Calculated properties

Q: What does DFT (PBEsol) give for a (0 0 1)-oriented surface of Pd₈Zn₂As [#71] (19.7 Å film)?
A: The work function is 5.04 eV.

Q: What does DFT-LDA give for a (1 0 0)-oriented surface of UAs₂ [#129] (9.8 Å film)?
A: The work function is 4.04 eV.

Task: estimate the HSE06 hybrid DFT result for a neutral C vacancy (site 2 of 2) in TiMoC [R3m] (24-atom cell, from the pure elements) (remark: doubtful: it includes the strain energy of another functional's geometry).
Answer: ΔEf 1.98 eV

Q: What does r2SCAN meta-GGA give for the (010) surface of BaPtZn3 [Cmc21] (12.0 Å film)?
A: The average distance from each atom to its closest neighbor is 2.669 Å, the geometric slab thickness excluding atomic radii is 10.52 Å and the shortest interatomic distance is 2.501 Å.

Task: estimate the HSE06 hybrid DFT result for a (1 0 0)-oriented surface of NaAlI₄ [#82] (17.8 Å film).
Answer: surface energy per unit area 0.02 J/m²

Q: What does sX-LDA give for an Al dopant on a Zn site (AlZn) (site 2 of 5) in MgZn₅Te₆ [#156] (1 in 15) (remark: doubtful)?
A: The theoretical largest gap near EF is 1.649 eV, the net spin magnetization integrated over the cell is 0.476 μ_B and the highest spin moment of any atom is 0.043 μ_B.

Q: What does r2SCAN meta-GGA give for a (1 1 0)-oriented surface of Ru₂RhAl₃ [#123] (4.2 Å film)?
A: The surface energy per unit area is 2.50 J/m².

Task: estimate the r2SCAN meta-GGA result for a (1 0 0)-oriented surface of Pb₂CdS₃ [#71] (6.0 Å film) (remark: doubtful).
Answer: work function 4.51 eV